First-principles data

Calculations on Zn(SeCN)2 (I-4) with r2SCAN+rVV10 yield a net spin moment of 0.0 μB per atom. With r²SCAN, we obtain for MgSc2O4 (Pnma) a mass per unit volume of 3.88 g/cm³, an energy above the lowest-energy combination of other phases of 167 meV atom⁻¹ and an energy of cohesion of 6.46 eV/atom. With r2SCAN+rVV10, we obtain for Ba2PCl (R-3m) a mean refractive index change per unit pressure of 33.94 10⁻³ per GPa, a largest stress-optical coefficient of 21.26 per TPa, a maximum acousto-optical figure of merit n⁶p²/(ρv³) for longitudinal sound waves of 84.3 10⁻¹⁵ s³/kg and a highest value of the Brillouin figure n⁷p²/(ρv) of 1227.4 10⁻⁹ m² s/kg. With r²SCAN, we obtain for Cs2K4WO6 (P-3m1) a cell volume per atom of 21 Å3/atom. With r²SCAN, we obtain for Na4IrGe (P4/nmm) an electron-phonon resistivity at 300 K along the direction of highest conductivity of 10.32 uOhm cm, a ratio of the resistivity along the least conductive direction to that along the most conductive of 3.92, a phonon-limited resistivity at 77 K from the Ziman formula (r2SCAN) of 2.64 uOhm cm, a phonon-limited (1/ρ)(dρ/dT) at T = 300 K from r2SCAN of 0.35 % per K, a τ_Drude (300 K, r2SCAN) of 27.8 fs and a r2SCAN plasma frequency of 3.58 eV. Calculations on Y4NiCu3Si4 (P63/mmc) with r²SCAN yield a mass per unit volume of 5.37 g/cm³, an energy above the lowest-energy combination of other phases of 5 meV atom⁻¹, an energy of cohesion of 5.05 eV/atom and a density of states at the Fermi energy of 0.29 per eV per atom. Calculations on MoRe2B2 (P4/mbm) with r²SCAN yield a cell volume per atom of 11 Å3/atom. With r²SCAN, we obtain for Rb2ZrF6 (P-3m1) a static k value of 8. With r2SCAN+rVV10, we obtain for CaBe2Sb2 (P-3m1) a cell volume per atom of 22 Å3/atom. Calculations on YScS3 (Cmcm) with r2SCAN+rVV10 yield a DOS effective mass of electrons mde of 0.63 m0, a smallest principal value of the conduction-band effective mass tensor of 0.41 m0, an electron effective mass in the heaviest direction of 0.79 m0, an energy of the next band above the CBM at the same k-point, relative to the CBM of 0.86 eV, a density of states effective mass of holes mdh of 0.72 m0 and a lowest hole effective mass in any crystal direction of 0.34 m0. Calculations on Be2W2BN5 (R3m) with r²SCAN yield a DOS effective mass of electrons mde of 5.60 m0, a smallest principal value of the conduction-band effective mass tensor of 0.85 m0, an electron effective mass in the heaviest direction of 2.11 m0, an energy of the next band above the CBM at the same k-point, relative to the CBM of 0.47 eV, a density of states effective mass of holes mdh of 0.53 m0 and a lowest hole effective mass in any crystal direction of 0.47 m0. With r²SCAN, we obtain for Na5BiO5 (C2/m) a me* of 0.44 m0.